Computed values

| compound | case | functional | remark | In 3d core-level shift (CLS) from the mean In binding energy in the pristine film [eV] |
|---|---|---|---|---|
| a-InGaZnO$_{4}$ (low density, 5.53 g/cc) | In atom (neighbours O at 2.04, 2.05, 2.06, 2.15 and 2.62 Å; nearest metal In at 3.15 Å; 2.63 Å from the defect) at interstitial H (charge +1; as a hydroxyl; nearest metals Zn at 2.3 Å, Ga at 2.5 Å, In at 2.6 Å, Zn at 2.8 Å and In at 2.9 Å) | LAK ΔSCF on r²SCAN geometries | not checked against measurements; a learned potential made the glass; without the cell's charged background, about 0.2 eV higher per unit of positive charge | 0.61 |